InBN2 in P-4m2 | WC | hole eff. mass (directional harmonic avg.) 0.292 m_0
BaTeSe2 in P4mm, ε_biax = +2% in the (001) plane | r2SCAN | E(ε) − E(0) 10.71 meV/atom | mean biaxial stress (tension positive) 2.586 GPa
VFeF6 in R-3 | HSE06 | second-order elastic constant C44 49.29 GPa | largest local magnetic moment (spin contribution) 4.279 μB | ν_VRH 0.000 | polycrystalline longitudinal elastic wave velocity vl 4.630 km s⁻¹ | transverse acoustic velocity vT in polycrystalline form 3.274 km s⁻¹ | Debye temperature from elastic constants 444.5 K
LiZrIrSn in F-43m | LDA | conduction-band effective mass 0.53 m_0
YSc2In3Te6 in C2/m | SevenNet-0 (machine-learned potential) | minimum optical phonon frequency ω_min at the Γ point (imaginary modes negative) 29.44 1/cm
Al4P2AsSb in Amm2, ε_biax = -0.75% in the (001) plane | PBEsol | volume 22.9 Å3/atom
Al4SbAsBi2 in I-4 | PBE0 | calculated Eg^dir 1.746 eV
In5GaAs4Sb2 in C222 | HISS | calculated electronic band gap 0.62 eV